| Compound | Space group | Case | Theory | Remark | Effective mass of electrons [m_e] | measured |
|---|---|---|---|---|---|---|
| orthorhombic KTlAu2I4 | I222 | (010) biaxial strain, ε = -2.4% | MN12-SX | - | 0.88 | - |
| monoclinic SnGeSTe | Pm | - | TPSS | - | 0.29 | - |
| rhombohedral TlInMnSnI6 | R3 | - | TASK | - | 0.39 | - |
| monoclinic Ag2MnF6 | C2/m | - | MGGAC | doubtful | 1.72 | - |
| rhombohedral BeCd3S2Se2 | R3m | - | HLE16 | - | 0.24 | - |
| orthorhombic molybdenum trisulfide | Pnma | - | rev-vdW-DF2 | - | 1.08 | - |
| 2H delafossite silver aluminate | - | [11-20], [1-100] shear strain component = +2.4% | rMGGAC | - | 0.53 | - |
| cubic silicon tetrabromide | I-43m | - | DFT (LDA) | doubtful | 0.70 | - |
| triclinic C4H5N3S | P-1 | - | GLLB-SC | - | 2.39 | - |
| NaBrF | I4/mmm | on the lattice of NaClF | DFT-PBEsol | - | 0.62 | - |
| monoclinic C6H4N2O | P2_1/c | - | mTASK | doubtful | 6.17 | - |
| monoclinic Li6Sr4TaNbN8 | C2 | - | DFT-r2SCAN | - | 0.64 | - |
| triclinic C10H24Cu2N4O8 | P-1 | - | HSE06+D3(BJ) | not the ground state; doubtful | 5.44 | - |
| Cr2S3Se | P3m1 | - | rev-vdW-DF2 | doubtful: the gap is so narrow that the bands may be inverted | 1.28 | - |
| orthorhombic sulfur dioxide | Aea2 | at a pressure of 2 GPa | rev-vdW-DF2 | - | 1.96 | - |
| triclinic CH2N4 | P1 | - | rSCAN | - | 1.96 | - |
| zinc-blende GaN | F-43m | +1.6% uniaxial strain along [110] | mTASK | - | 0.17 | unstrained GaN (zincblende, F-43m): electron mass = 0.15 m_e |
| rhombohedral BSiAsN4 | R3 | - | DFT-r2SCAN | doubtful | 0.68 | - |
| triclinic C16H10ZnN4O2 | P-1 | - | GAM | doubtful | 5.51 | - |
| rhombohedral MgCd3S4 | R3m | - | mBJ | - | 0.28 | - |
| orthorhombic C4H12Si | Pnma | at a pressure of 4 GPa | r²SCAN+D4 | - | 0.59 | - |
| monoclinic mercury(II) molybdate | C2/c | - | DFT-PBEsol | - | 0.75 | - |
| trigonal BaLuO6I | P312 | - | DFT-HSE06 | - | 0.58 | - |
| monoclinic C4H6 | C2/m | -2.25% (001) biaxial strain, out-of-plane dimension fixed | r²SCAN+D3(BJ) | doubtful | 0.65 | - |